DFT results

| formula | space group | case | theory | result |
|---|---|---|---|---|
| ordered CaCuAs0.5Sb0.5 | P-6m2, No. 187 | +1.2% biaxial strain in the (10-10) plane | GGA-PBEsol | lowest ω_opt(Γ) (< 0 if imaginary) 54.72 cm-1 |
| ZnPd2Cu | Fm-3m | - | MACE-MPA-0 (machine-learned potential) | formation energy per atom -0.39 eV per atom |
| Ni2PdSn | Cmcm | on the lattice of Ni2AuSn | HSE | density of states N(E) averaged over approximately E_F ± 0.2 eV 0.410 states/eV per atom |
| HfNa2Br2I4 | C2/m, No. 12 | - | HSE | D_calc 4.030 g/cc; avg. NN distance r_NN 2.786 Å; a-axis length 13.02 Å; cell parameter along the b axis 8.332 Å; c 7.607 Å; conventional-cell β 117.1 deg |